First-principles data

## C12H12BN8Tl in P-1, (001) surface, ending in H (out of NH) over half a plane of C2H2, C, H, N (out of NH) and Tl
r2SCAN+rVV10 results
H surface-atom displacement along the outward normal, referenced to the slab center: -0.05 angstrom

## orthorhombic TiNiGe in Pnma, orthorhombic, (100) surface, Ti-terminated, with Ni beneath
r2SCAN results
Ti surface-atom displacement along the outward normal, referenced to the slab center: -0.32 angstrom